{"formula": "fcc Rh(111)/TiN(111)/fcc Rh(111) junction with 7 atomic layers of N-terminated rock-salt TiN", "case": "layers named in order from the bottom, domain matching 9:7:9 in surface cells, strain within 1.2%, close-packed rows offset in azimuth by 19° then 19° relative to the preceding layer, one lead twinned relative to the other", "xc": "PBEsol", "remark": "the same calculation in r2SCAN missed its lab check; an idealized interface", "adhesion energy between the TiN and the upper Rh [J/m²]": 2.46}
{"formula": "amorphous In-Ga-Zn oxide (In:Ga:Zn = 1:4:1)", "case": "In atom (neighbours O at 2.05, 2.10, 2.13, 2.18 and 2.18 Å; nearest metal Zn at 3.05 Å; 4.47 Å from the defect) at an O vacancy (charge +1; the missing O was bonded to 1 In and 2 Ga; nearest metals In at 1.4 Å, Ga at 1.8 Å, Ga at 3.2 Å, Ga at 3.3 Å and Ga at 3.4 Å)", "xc": "LAK on r²SCAN geometries", "remark": "a learned potential made the glass; this form is never the stable one in HSE06", "local s spin magnetization inside the PAW sphere [electrons]": 0.001, "α minus β p-electron population in the atom's PAW sphere [electrons]": 0.002, "local d spin magnetization in the PAW sphere [electrons]": 0.001}